DFT results

With transition-state theory on r2SCAN+rVV10, we obtain for H2O adsorbed on a full inhibitor layer of butanethiol (bound by BuSH + OH* → C4H9S* + H2O; 5.7 per nm²) on OH-terminated wz-CoO(0001), 5.7 bridge-bonded OH per nm², a model for cobalt's native oxide (cell footprint 1.40 nm², gas pressure set to 10 Pa) (remark: this method missed its lab check on layers' densities and losses; includes a rearrangement of the surface; may be too slow, as its settled product isn't used) a log₁₀ of the equilibrium fractional surface coverage of the undissociated molecule at 250 °C, reactions excluded of -10.7.
With optB88-vdW//r2SCAN+rVV10, we obtain for the reaction O-H* + MoCl5 → O-MoCl4* + HCl on hydroxylated wurtzite ZnO(0001) (5.6 bridging OH/nm²) (simulation cell cross-section 1.08 nm²) (remark: r2SCAN+rVV10 missed its lab check on barriers; a higher saddle may lie on the way; includes a rearrangement of the surface; the polar slab has an unscreened field; the saddle may be that of another motion) an activation barrier from the adsorbed state of 1.57 eV.
With transition-state theory on HSE06-D3(BJ)//r2SCAN+rVV10, we obtain for the reaction Ru(EtCp)2 → Ru(EtCp)* + EtCp* (Ru(EtCp)2 = bis(ethylcyclopentadienyl)ruthenium) on amine-functionalized monoclinic HfO₂(001) bearing 3.8 bridging NH₂ and 3.8 bridging OH groups per square nanometer (cell footprint 1.06 nm², gas pressure set to 10 Pa) (remark: r2SCAN+rVV10 missed its lab check on sticking probabilities; a lower path may exist; crowded by its periodic images; the slab has a lower form; with estimated vibrations) a log10 k_fwd (k_fwd in s⁻¹, adsorbed reactant) at 250 °C of -18.4.
With rev-vdW-DF2//r2SCAN+rVV10, we obtain for H2 adsorbed on amorphous MoO3 with 4.1 OH per nm² (a model of molybdenum's native oxide), carrying the product of O-H* + Ru(tmm)(CO)3 → O-Ru(CO)3(tmm·H)* (simulation cell cross-section 1.46 nm²) (remark: not checked against measurements; one patch of a glass that a learned potential made) an adsorption energy of the intact molecule, negative when bound of -0.22 eV.
With r2SCAN+rVV10, we obtain for the reaction MoCl5 → MoCl4* + Cl* at a full inhibitor layer of phenol (bound by phenol → C6H5O* + ½ H2; 5.6 per nm²), less one molecule per cell, on clean (100) surface of TiN (simulation cell cross-section 1.78 nm²) (remark: not checked against measurements) a ΔE, separated reactants → adsorbed products of -3.22 eV.
Calculations on the reaction Ru(tmm)(CO)3 → Ru(tmm)(CO)2* + CO* (Ru(tmm)(CO)3 = tricarbonyl(trimethylenemethane)ruthenium) at a full inhibitor layer of butyl(dimethylamino)dimethylsilane (bound by SiMe2(nBu)(NMe2) → SiC8H20N* + ½ H2; 1.3 per nm²) on clean (111) facet of Cu (simulation cell cross-section 1.48 nm²) with r2SCAN+rVV10 (remark: the inhibitors move aside, over an unknown barrier) yield a Bader partial charge on the reacting Cu atom in the transition-state structure of 0.14 e, a Bader partial charge on the reacting Ru atom in the transition-state structure of 0.64 e and a Bader partial charge on the reacting C atom in the transition-state structure of 0.83 e.
With rev-vdW-DF2//r2SCAN+rVV10, we obtain for H2 adsorbed on a full inhibitor layer of aniline (bound by aniline → C6H6N* + ½ H2; 2.7 per nm²) on bare W(110) (1.48 nm² cell) (remark: r2SCAN+rVV10 missed its lab check on layers' densities and losses) an adsorption energy of the intact molecule, negative when bound of -0.07 eV.
With transition-state theory on optB88-vdW//r2SCAN+rVV10, we obtain for the reaction CoCp2 → Co(C5H5)* + C5H5* (CoCp2 = bis(cyclopentadienyl)cobalt) at a full inhibitor layer of butanethiol (bound by BuSH → C4H9S* + ½ H2; 5.7 per nm²) on clean (0001) facet of Ru (cell footprint 1.57 nm², gas pressure set to 10 Pa) (remark: not checked against measurements; from a constrained structure, not a true saddle; the inhibitors move aside, over an unknown barrier; with estimated vibrations) a log10 k_fwd (k_fwd in s⁻¹, adsorbed reactant) at 250 °C of -36.2.
With transition-state theory on r2SCAN+rVV10, we obtain for the reaction [C9H21NO3Si]H* + Ru(EtCp)2 → [C9H21NO3Si]Ru(EtCp)* + EtCpH (Ru(EtCp)2 = bis(ethylcyclopentadienyl)ruthenium) at a full inhibitor layer of (3-aminopropyl)triethoxysilane (bound by APTES → SiC9H22NO3* + H*; 1.7 per nm²) on NH₂/NH-terminated amorphous Si₃N₄ (4.3 NH₂/nm², 4.3 NH/nm²) (cell footprint 1.16 nm², gas pressure set to 10 Pa) (remark: not checked against measurements; a spectator ligand has slipped on or left its metal; an unconfirmed saddle; its edge-sharing tetrahedra may be unusually reactive; one patch of a glass that a learned potential made; the reference layer relaxed to a lower form; the separated products may be too high; the slab has a lower form; with estimated vibrations) a log10(r_net / s⁻¹) per site at 150 °C, competing reactions neglected of -34.7, a log10(r_net / s⁻¹) per site at 250 °C, competing reactions neglected of -28.4 and a log10(r_net / s⁻¹) per site at 350 °C, competing reactions neglected of -24.0.
Calculations on the reaction C5H4N* + H2 → pyridine + H* at a full inhibitor layer of pyridine (bound by pyridine → C5H4N* + ½ H2; 4.2 per nm²) on clean (111) facet of Pt (simulation cell cross-section 1.67 nm²) with optB88-vdW//r2SCAN+rVV10 (remark: r2SCAN+rVV10 missed its lab check on layers' densities and losses) yield an activation barrier from the adsorbed state of 0.55 eV, an E_TS relative to the separated reactants of 0.49 eV, a largest step barrier relative to a minimum on the path of 0.52 eV, a ΔE, separated reactants → adsorbed products of -0.29 eV, an overall reaction energy, separated reactants to separated products of 0.75 eV and a ΔE_rxn (separated reactants → separated products, surface annealed) of 0.67 eV.
Calculations on the reaction RuCp2 → Ru(C5H5)* + C5H5* (opening one of the surface's Si-O bonds; RuCp2 = bis(cyclopentadienyl)ruthenium) on chlorine-functionalized SiO₂(101) in the α-cristobalite phase with 4.9 Cl per nm² (simulation cell cross-section 1.63 nm²) with rev-vdW-DF2//r2SCAN+rVV10 (remark: not checked against measurements; other bonds change too) yield a ΔE, separated reactants → adsorbed products of 5.33 eV.
Calculations on the reaction O-[C5H10F3Si]* + MoCl5 → O-MoCl4* + [C5H10F3Si]Cl at a full inhibitor layer of (dimethylamino)dimethyl(3,3,3-trifluoropropyl)silane (bound by SiMe2(C2H4CF3)(NMe2) + H* → SiC5H10F3* + C2H7N; 1.8 per nm²) on amorphous Al₂O₃ film surface with an areal OH density of 7.2/nm² (cell footprint 1.11 nm², gas pressure set to 10 Pa) with transition-state theory on rev-vdW-DF2//r2SCAN+rVV10 (remark: not checked against measurements; a higher saddle may lie on the way; an unconfirmed saddle; one patch of a glass that a learned potential made; other bonds change too; the slab has a lower form; with estimated vibrations) yield a log10(r_net / s⁻¹) per site at 250 °C, competing reactions neglected of -7.9, a log10(r_net / s⁻¹) per site at 400 °C, competing reactions neglected of -6.7 and a log10(r_net / s⁻¹) per site at 550 °C, competing reactions neglected of -5.9.
Calculations on H2 adsorbed on AlN(0001), with NH2 on three in four of the top Al atoms and NH3 on the rest, carrying the product of N-H* + Ru(acac)2(CO)2 → N-Ru(acac)(CO)2* + Hacac (simulation cell cross-section 1.00 nm²) with transition-state theory on optB88-vdW//r2SCAN+rVV10 (remark: not checked against measurements; the polar slab has an unscreened field; the precursor's own reaction is doubtful) yield a log10[k_des,mol (s⁻¹)] at 150 °C of 12.9, a log10[k_des,mol (s⁻¹)] at 250 °C of 12.9, a log10[k_des,mol (s⁻¹)] at 350 °C of 12.9 and a log10[k_des,mol (s⁻¹)] at 450 °C of 12.9.
Calculations on the reaction Ru(EtCp)2 → C14H17Ru* + H* (by C-H scission; Ru(EtCp)2 = bis(ethylcyclopentadienyl)ruthenium) at a full inhibitor layer of acetic acid (bound by AcOH + OH* → C2H3O2* + H2O; 3.8 per nm²), less one molecule per cell, on disordered RuO₂ layer on Ru(0001), with 3.8 OH per nm² (a model of ruthenium's native oxide) (simulation cell cross-section 1.57 nm²) with optB88-vdW//r2SCAN+rVV10 (remark: not checked against measurements; from a constrained structure, not a true saddle; its electronic state is in doubt; one patch of a glass that a learned potential made; the reference layer relaxed to a lower form) yield an E_TS relative to the separated reactants of 0.63 eV, an activation barrier from the adsorbed state of 1.76 eV and a ΔE‡ shift of the TS level by the inhibitor (inhibited − uninhibited, best site on each) of 1.16 eV.
With transition-state theory on rev-vdW-DF2//r2SCAN+rVV10, we obtain for the reaction C2H5S* → C2H5* + S* at a full inhibitor layer of diethyl disulfide (bound by Et2S2 → 2 C2H5S*; 2.6 per nm²) on clean (110) facet of Mo (simulation cell cross-section 1.54 nm²) (remark: r2SCAN+rVV10 missed its lab check on layers' densities and losses; with estimated vibrations) an Arrhenius E_a of the forward reaction at 250 °C of 0.40 eV, a log10(k_f/s⁻¹) at 250 °C of 9.4 and a base-10 logarithm of the per-site forward rate in s⁻¹ at 250 °C, assuming no reverse reaction of 9.4.
With transition-state theory on r2SCAN+rVV10, we obtain for the reaction C2H5O* + H2 → EtOH + H* at a full inhibitor layer of ethanol (bound by EtOH + OH* → C2H5O* + H2O; 4.5 per nm²) on hydroxylated m-ZrO₂(-111) with 4.5 bridging OH/nm² (cell footprint 1.33 nm², gas pressure set to 10 Pa) (remark: this method missed its lab check on layers' densities and losses) a log10(r_net / s⁻¹) per site at 150 °C, competing reactions neglected of -17.7, a log10(r_net / s⁻¹) per site at 250 °C, competing reactions neglected of -12.9, a log10(r_net / s⁻¹) per site at 350 °C, competing reactions neglected of -9.7 and a log10(r_net / s⁻¹) per site at 450 °C, competing reactions neglected of -7.5.
Calculations on the reaction C2H5O* + H2 → EtOH + H* at a full inhibitor layer of ethanol (bound by EtOH + OH* → C2H5O* + H2O; 4.7 per nm²) on amorphous Ta2O5 with 4.7 OH per nm² (1.27 nm² cell) with r2SCAN+rVV10 (remark: this method missed its lab check on layers' densities and losses; a higher saddle may lie on the way; an unconfirmed saddle; one patch of a glass that a learned potential made; the slab has a lower form) yield an activation barrier from the adsorbed state of 1.25 eV and an E_TS relative to the separated reactants of 1.16 eV.
Calculations on the reaction O-H* + RuO4 → O-RuO3(OH)* on hydroxylated rutile SnO2(110), with 4.7 terminal OH and 4.7 bridging OH per nm² (1.29 nm² cell) with r2SCAN+rVV10 (remark: includes a surface proton's move; sensitive to the slab's thickness; the product is barely a minimum) yield a bond distance of the new H-O bond in the final state of 0.99 Å and a bond distance of the new Ru-O bond in the final state of 2.15 Å.
Calculations on the reaction [C4H9S]* + HfCl4 → Cl* + [C4H9S]HfCl3 at a full inhibitor layer of butanethiol (bound by BuSH → C4H9S* + H*; 3.6 per nm²) on CoSi₂(111) (bare, Si-Co-Si termination) (cell footprint 1.10 nm², gas pressure set to 10 Pa) with transition-state theory on optB88-vdW//r2SCAN+rVV10 (remark: not checked against measurements; from a constrained structure, not a true saddle; with estimated vibrations) yield a log10(r_net / s⁻¹) per site at 150 °C, competing reactions neglected of -3.2, a log10(r_net / s⁻¹) per site at 250 °C, competing reactions neglected of -2.5 and a log10(r_net / s⁻¹) per site at 350 °C, competing reactions neglected of -2.1.